According to DFT-r2SCAN, rhombohedral yttrium orthoaluminate (#155) has a mean electron effective mass of 0.54 electron masses.

At the DFT-PBEsol level, tetragonal ordered Hf0.25Zr0.5Ti0.25O2 (#111) (biaxial ε_∥ = -1.5%, (001) plane) (remark: doubtful) shows a mean electron effective mass of 2.23 electron masses.

At the DFT-PBEsol level, tetragonal PbSrTi2O6 (#99) (-3% axial strain in the [110] direction) (remark: doubtful) shows a mean electron effective mass of 0.63 electron masses.

According to DFT-PBE, sinoite (disilicon dinitride oxide) (biaxial ε_∥ = -1.5%, (010) plane) has a mean electron effective mass of 0.46 electron masses.